Relaxed structures from a DFT study of SiH3 adsorbed on Si-terminated Mo3Si(110) precovered with 14.8 F per nm²

They can include metastable forms and reference structures, such as a clean host or a free molecule. Learned potentials proposed many of the starting structures, and made any amorphous part.

A slab (F20H3Mo48Si25), relaxed in rev-vdW-DF2 with the first 32 atoms held:
96
Lattice="11.9807 0 0 -3.9936 11.2955 0 0 0 22.5" pbc="T T F"
Si 5.99 0 6
Si 9.984 1.412 6
Si 1.997 2.824 6
Si 5.99 4.236 6
Si -1.997 5.648 6
Si 1.997 7.06 6
Si 5.99 8.472 6
Si -1.997 9.884 6
Mo 0.499 0.706 6.865
Mo 3.494 0.706 6.865
Mo -0.499 3.53 6.865
Mo 8.486 3.53 6.865
Mo 4.493 6.354 6.865
Mo 7.488 6.354 6.865
Mo 0.499 9.178 6.865
Mo 3.494 9.178 6.865
Mo 7.987 0.706 7.729
Mo 5.99 2.118 7.729
Mo 3.994 3.53 7.729
Mo 1.997 4.942 7.729
Mo 0 6.354 7.729
Mo -1.997 7.766 7.729
Mo 7.987 9.178 7.729
Mo 5.99 10.589 7.729
Mo 1.498 2.118 8.594
Mo 10.483 2.118 8.594
Mo 6.489 4.942 8.594
Mo 9.485 4.942 8.594
Mo 2.496 7.766 8.594
Mo 5.491 7.766 8.594
Mo -1.498 10.589 8.594
Mo 1.498 10.589 8.594
Si 4.01 1.42 9.406
Si 7.97 2.803 9.408
Si 0.018 4.239 9.428
Si 3.971 5.636 9.419
Si 8 7.051 9.446
Si 3.995 9.903 9.411
Si 7.977 11.294 9.403
Si -0.009 8.471 9.472
Mo -1.45 6.41 10.328
Mo -2.511 9.095 10.305
Mo 9.428 0.643 10.384
Mo 6.529 0.766 10.403
Mo 5.44 3.474 10.391
Mo 2.532 3.586 10.368
Mo 1.468 6.328 10.392
Mo 6.556 9.235 10.376
Mo 2.012 0.695 11.036
Mo 9.972 3.527 11.037
Mo 5.976 6.369 11.03
Mo 4.052 7.812 11.048
Mo 7.928 4.944 11.127
Mo 2.027 9.132 11.077
Mo -0.017 2.103 11.199
Mo 0.072 10.576 11.164
Mo 4.263 2.02 11.947
Mo 7.681 10.697 11.945
Mo 7.702 2.259 11.966
Mo 0.305 4.861 11.96
Mo 3.577 5.057 11.97
Mo 4.283 10.486 11.98
Mo 8.528 7.71 12.094
Mo -0.476 7.786 12.215
Si -1.942 10.006 12.727
Si 9.885 5.533 12.776
Si 1.399 2.613 13.24
Si 10.576 1.58 13.279
Si 6.739 4.657 13.337
Si 5.294 8.049 13.317
Si 1.159 10.963 13.405
F 3.04 3.13 13.511
F 8.911 1.229 13.576
F 5.093 4.619 13.681
F 2.608 5.92 13.724
F 6.934 8.139 13.696
F 2.819 11.058 13.674
Si 1.414 7.147 13.79
F 11.039 0.034 13.929
F 4.889 1.286 13.914
F 7.014 3.077 13.918
F 4.995 9.616 13.896
F 0.828 4.05 13.97
F 2.461 8.373 14.024
H -0.626 8.149 14.053
F 9.722 4.713 14.182
F -1.801 10.517 14.266
Si -2.138 7.641 14.408
F 1.384 1.676 14.536
F 10.759 2.396 14.638
F 7.186 5.494 14.629
F 4.842 7.222 14.607
F 0.754 10.255 14.778
H -2.79 8.711 15.21
F 0.946 6.79 15.282
H -1.774 6.566 15.364

A slab (F20H3Mo48Si25), relaxed in rev-vdW-DF2 with the first 32 atoms held:
96
Lattice="11.9807 0 0 -3.9936 11.2955 0 0 0 22.5" pbc="T T F"
Si 5.99 0 6
Si 9.984 1.412 6
Si 1.997 2.824 6
Si 5.99 4.236 6
Si -1.997 5.648 6
Si 1.997 7.06 6
Si 5.99 8.472 6
Si -1.997 9.884 6
Mo 0.499 0.706 6.865
Mo 3.494 0.706 6.865
Mo -0.499 3.53 6.865
Mo 8.486 3.53 6.865
Mo 4.493 6.354 6.865
Mo 7.488 6.354 6.865
Mo 0.499 9.178 6.865
Mo 3.494 9.178 6.865
Mo 7.987 0.706 7.729
Mo 5.99 2.118 7.729
Mo 3.994 3.53 7.729
Mo 1.997 4.942 7.729
Mo 0 6.354 7.729
Mo -1.997 7.766 7.729
Mo 7.987 9.178 7.729
Mo 5.99 10.589 7.729
Mo 1.498 2.118 8.594
Mo 10.483 2.118 8.594
Mo 6.489 4.942 8.594
Mo 9.485 4.942 8.594
Mo 2.496 7.766 8.594
Mo 5.491 7.766 8.594
Mo -1.498 10.589 8.594
Mo 1.498 10.589 8.594
Si 4 1.429 9.406
Si 7.989 2.808 9.438
Si -0.016 4.243 9.441
Si 3.98 5.625 9.405
Si 7.973 7.067 9.442
Si 0.008 8.454 9.408
Si 3.986 9.889 9.422
Si 7.986 11.281 9.441
Mo -2.541 9.124 10.287
Mo 6.552 9.227 10.345
Mo 9.448 0.624 10.361
Mo 6.519 0.774 10.379
Mo 5.444 3.474 10.385
Mo 2.524 3.584 10.395
Mo 1.456 6.28 10.374
Mo -1.478 6.405 10.394
Mo 7.987 4.943 11.047
Mo 3.995 7.759 11.043
Mo -0.01 10.597 11.044
Mo 1.977 0.735 11.149
Mo -0.011 2.095 11.055
Mo 6.005 6.299 11.125
Mo 9.966 3.499 11.2
Mo 2.001 9.177 11.189
Mo -0.459 7.972 11.941
Mo 4.437 1.889 11.957
Mo 7.455 2.327 12.001
Mo 0.467 4.752 11.994
Mo 3.528 5.197 11.959
Mo 4.478 10.382 11.983
Mo 8.436 7.831 12.073
Mo 7.6 10.579 12.142
Si -1.881 9.948 12.749
Si 5.88 8.286 12.786
Si 10.017 2.031 13.244
Si 1.967 7.669 13.246
Si 9.742 5.024 13.274
Si 6.076 5.106 13.338
Si 1.925 10.669 13.252
Si 1.892 1.966 13.356
F 10.062 0.325 13.495
F 2.104 5.965 13.548
F 5.793 1.071 13.563
F 1.371 3.526 13.707
F 6.426 3.496 13.678
F 9.355 6.612 13.723
F 8.454 1.969 13.928
F 3.486 2.297 13.898
F 4.481 4.933 13.935
F -0.648 5.197 13.857
F 0.367 7.643 13.928
F 3.499 10.671 13.945
H 8.087 10.645 14.051
F 5.253 7.843 14.241
F -1.519 10.146 14.325
Si 7.66 9.206 14.457
F 10.88 2.369 14.551
F 9.101 4.381 14.599
F 6.766 5.745 14.633
F 2.719 8.082 14.593
F 1.104 10.268 14.563
F 1.364 1.261 14.691
H 8.769 8.559 15.201
H 6.518 9.492 15.367

A slab (F20H3Mo48Si25), relaxed in rev-vdW-DF2 with the first 32 atoms held:
96
Lattice="11.9807 0 0 -3.9936 11.2955 0 0 0 22.5" pbc="T T F"
Si 5.99 0 6
Si 9.984 1.412 6
Si 1.997 2.824 6
Si 5.99 4.236 6
Si -1.997 5.648 6
Si 1.997 7.06 6
Si 5.99 8.472 6
Si -1.997 9.884 6
Mo 0.499 0.706 6.865
Mo 3.494 0.706 6.865
Mo -0.499 3.53 6.865
Mo 8.486 3.53 6.865
Mo 4.493 6.354 6.865
Mo 7.488 6.354 6.865
Mo 0.499 9.178 6.865
Mo 3.494 9.178 6.865
Mo 7.987 0.706 7.729
Mo 5.99 2.118 7.729
Mo 3.994 3.53 7.729
Mo 1.997 4.942 7.729
Mo 0 6.354 7.729
Mo -1.997 7.766 7.729
Mo 7.987 9.178 7.729
Mo 5.99 10.589 7.729
Mo 1.498 2.118 8.594
Mo 10.483 2.118 8.594
Mo 6.489 4.942 8.594
Mo 9.485 4.942 8.594
Mo 2.496 7.766 8.594
Mo 5.491 7.766 8.594
Mo -1.498 10.589 8.594
Mo 1.498 10.589 8.594
Si 4.004 1.436 9.408
Si 7.97 2.8 9.401
Si -0.027 4.246 9.438
Si 4.002 5.638 9.41
Si -0.024 8.452 9.423
Si 4.003 9.885 9.411
Si 7.986 11.263 9.412
Si 7.985 7.067 9.475
Mo 1.444 6.312 10.279
Mo 9.434 0.613 10.379
Mo 6.526 0.756 10.389
Mo 5.459 3.458 10.389
Mo 2.513 3.595 10.363
Mo -1.453 6.388 10.429
Mo -2.535 9.09 10.401
Mo 6.553 9.213 10.396
Mo -0.029 2.107 11.022
Mo -0.005 10.609 11.015
Mo 1.991 0.745 11.097
Mo 9.958 3.436 11.112
Mo 7.975 4.937 11.054
Mo 3.965 7.765 11.066
Mo 1.982 9.203 11.145
Mo 5.979 6.32 11.225
Mo 3.479 5.148 11.943
Mo 4.456 1.9 11.981
Mo 7.51 2.345 11.965
Mo 0.516 4.884 11.969
Mo 4.444 10.338 11.964
Mo 7.563 10.783 11.962
Mo -0.412 7.968 12.099
Mo 8.584 7.493 12.171
Si 1.972 7.107 12.784
Si -1.812 10.116 12.865
Si 9.653 5.278 13
Si 1.811 2.042 13.305
Si 10.081 2.146 13.305
Si 5.899 4.854 13.306
Si 5.791 7.827 13.271
Si 1.889 10.398 13.368
F 10.518 0.545 13.645
F 6.169 3.178 13.601
F 5.715 9.516 13.582
F 5.391 0.678 13.685
F 1.412 3.638 13.673
F -0.743 5.133 13.71
F -3.377 10.13 13.719
F 8.489 1.903 13.888
F 3.387 2.232 13.897
F 4.274 4.726 13.912
H -0.25 7.686 13.936
F 3.48 10.717 13.903
F 7.31 7.792 14.024
F -1.075 10.646 14.223
F 8.94 4.68 14.334
F 2.171 7.12 14.395
Si -1.82 7.598 14.354
F 4.858 7.454 14.519
F 1.131 1.367 14.582
F 10.739 2.749 14.628
F 6.525 5.339 14.693
F 1.369 9.694 14.701
H -2.232 8.754 15.189
H -1.613 6.504 15.341

A slab (F20H3Mo48Si25), relaxed in rev-vdW-DF2 with the first 32 atoms held:
96
Lattice="11.9807 0 0 -3.9936 11.2955 0 0 0 22.5" pbc="T T F"
Si 5.99 0 6
Si 9.984 1.412 6
Si 1.997 2.824 6
Si 5.99 4.236 6
Si -1.997 5.648 6
Si 1.997 7.06 6
Si 5.99 8.472 6
Si -1.997 9.884 6
Mo 0.499 0.706 6.865
Mo 3.494 0.706 6.865
Mo -0.499 3.53 6.865
Mo 8.486 3.53 6.865
Mo 4.493 6.354 6.865
Mo 7.488 6.354 6.865
Mo 0.499 9.178 6.865
Mo 3.494 9.178 6.865
Mo 7.987 0.706 7.729
Mo 5.99 2.118 7.729
Mo 3.994 3.53 7.729
Mo 1.997 4.942 7.729
Mo 0 6.354 7.729
Mo -1.997 7.766 7.729
Mo 7.987 9.178 7.729
Mo 5.99 10.589 7.729
Mo 1.498 2.118 8.594
Mo 10.483 2.118 8.594
Mo 6.489 4.942 8.594
Mo 9.485 4.942 8.594
Mo 2.496 7.766 8.594
Mo 5.491 7.766 8.594
Mo -1.498 10.589 8.594
Mo 1.498 10.589 8.594
Si 4.004 1.428 9.409
Si 7.983 2.799 9.428
Si -0.017 4.231 9.443
Si 3.982 5.62 9.405
Si 7.964 7.078 9.449
Si -0.004 8.454 9.401
Si 3.996 9.892 9.422
Si 7.979 11.286 9.431
Mo -2.53 9.129 10.291
Mo 9.423 0.627 10.401
Mo 6.529 0.765 10.401
Mo 5.436 3.468 10.396
Mo 2.507 3.571 10.391
Mo 1.453 6.274 10.361
Mo -1.476 6.402 10.388
Mo 6.558 9.265 10.371
Mo 7.977 4.943 11.033
Mo 3.985 7.758 11.026
Mo 1.967 0.719 11.134
Mo -0.04 2.083 11.081
Mo 5.989 6.275 11.148
Mo 1.996 9.14 11.14
Mo 0.013 10.61 11.06
Mo 9.962 3.516 11.184
Mo -0.438 7.952 11.94
Mo 4.394 1.897 11.974
Mo 7.506 2.375 11.999
Mo 0.458 4.776 11.999
Mo 3.511 5.175 11.95
Mo 4.384 10.394 12
Mo 8.48 7.825 12.121
Mo 7.672 10.653 12.178
Si 6.061 8.269 12.638
Si -1.845 9.95 12.744
Si 10.034 1.879 13.155
Si 1.994 7.629 13.208
Si 1.709 10.758 13.207
Si 1.797 1.956 13.349
Si 9.745 4.918 13.316
Si 6.026 5.108 13.35
F 9.995 0.181 13.542
F 2.062 5.908 13.526
F 5.543 1.113 13.685
F 1.253 3.505 13.705
F 6.466 3.534 13.721
F 9.327 6.507 13.715
F 3.325 10.836 13.81
F 8.452 1.914 13.875
F 3.371 2.349 13.878
F 4.433 4.879 13.937
F -0.662 5.158 13.893
F 0.411 7.63 13.932
F 5.161 8.963 13.859
H 7.929 10.491 14.173
F -1.449 10.283 14.288
F 10.838 2.282 14.486
F 2.83 7.99 14.525
Si 7.983 8.955 14.474
F 9.069 4.31 14.637
F 6.616 5.856 14.646
F 1.094 10.161 14.558
F 1.292 1.239 14.685
H -2.78 8.683 15.276
H 6.813 8.768 15.374

A slab (F20Mo48Si24), relaxed in rev-vdW-DF2 with the first 32 atoms held:
92
Lattice="11.9807 0 0 -3.9936 11.2955 0 0 0 22.5" pbc="T T F"
Si 5.99 0 6
Si 9.984 1.412 6
Si 1.997 2.824 6
Si 5.99 4.236 6
Si -1.997 5.648 6
Si 1.997 7.06 6
Si 5.99 8.472 6
Si -1.997 9.884 6
Mo 0.499 0.706 6.865
Mo 3.494 0.706 6.865
Mo -0.499 3.53 6.865
Mo 8.486 3.53 6.865
Mo 4.493 6.354 6.865
Mo 7.488 6.354 6.865
Mo 0.499 9.178 6.865
Mo 3.494 9.178 6.865
Mo 7.987 0.706 7.729
Mo 5.99 2.118 7.729
Mo 3.994 3.53 7.729
Mo 1.997 4.942 7.729
Mo 0 6.354 7.729
Mo -1.997 7.766 7.729
Mo 7.987 9.178 7.729
Mo 5.99 10.589 7.729
Mo 1.498 2.118 8.594
Mo 10.483 2.118 8.594
Mo 6.489 4.942 8.594
Mo 9.485 4.942 8.594
Mo 2.496 7.766 8.594
Mo 5.491 7.766 8.594
Mo -1.498 10.589 8.594
Mo 1.498 10.589 8.594
Si 11.964 0.004 9.411
Si 4.004 1.42 9.425
Si 7.976 2.816 9.422
Si 0.026 4.232 9.439
Si 4.005 5.619 9.425
Si 7.982 7.047 9.448
Si 0.001 8.477 9.44
Si 4.001 9.912 9.402
Mo -1.463 6.397 10.282
Mo -2.531 9.112 10.27
Mo 9.437 0.664 10.383
Mo 6.524 0.77 10.396
Mo 5.445 3.48 10.406
Mo 2.54 3.577 10.39
Mo 1.477 6.302 10.391
Mo 6.538 9.243 10.394
Mo 3.986 7.792 10.99
Mo 2.026 9.147 11.04
Mo 2.005 0.659 11.066
Mo 9.989 3.564 11.085
Mo 5.99 6.435 11.118
Mo -0.008 2.112 11.181
Mo 7.957 4.95 11.167
Mo 0.039 10.561 11.171
Mo 4.276 1.993 11.97
Mo 7.685 2.24 11.968
Mo 0.312 4.89 12
Mo 3.578 5.074 11.977
Mo -0.497 7.72 12.04
Mo 8.54 7.731 12.018
Mo 4.342 10.471 11.956
Mo 7.683 10.702 11.964
Si -1.959 9.832 12.8
Si 9.924 5.671 12.853
Si 10.479 1.625 13.202
Si 1.383 2.499 13.268
Si 6.695 4.587 13.334
Si 5.771 7.8 13.306
Si 1.183 10.877 13.396
F 8.843 1.121 13.545
F 3.018 2.958 13.573
F 5.043 4.504 13.679
Si 1.42 7.117 13.682
F 5.247 9.382 13.671
F 2.842 10.903 13.681
F 2.569 5.851 13.784
F 2.556 8.292 13.756
F 11.009 0.127 13.912
F 4.936 1.184 13.927
F 6.973 2.986 13.899
F 7.311 8.041 13.941
F 0.833 3.955 13.962
F 9.856 5.313 14.429
F -1.909 10.118 14.394
F 1.285 1.544 14.547
F 10.567 2.537 14.515
F 5.047 7.113 14.558
F 7.159 5.346 14.659
F 0.743 10.112 14.725
F 0.852 7.039 15.171
